- α-cristobalite SiO2(101) slab bearing 4.9 single silanols (≡Si-OH) per square nanometer of surface, band of the Si-Cl stretch of Cl bonded to Si (mixed with the skeletal bend at Si bonded to two C, Cl and O; one mode per cell) at the reacting site after the step O-H* + SiMe3Cl → O-SiMe2Cl* + CH4, 1.6 nm² cell: r²SCAN+rVV10 (remark: such values missed their lab check in r2SCAN+rVV10; the product may have lower forms) ω_harm 461 cm⁻¹, harmonic frequency ω of the deuterated analog (D for H) 444 cm⁻¹
- otherwise H-terminated Si(110), band of the bend of SiH bonded to three Si (mixed with the wag of PH2 bonded to Si; 7 modes per cell) at the reacting site after the step PH3(g) → PH2* + H* (at two bonded surface atoms (bare Si and bare Si)), 1.3 nm² cell: rev-vdW-DF2 (remark: the product may have lower forms) harmonic vibrational frequency (intensity-weighted average) 612 cm⁻¹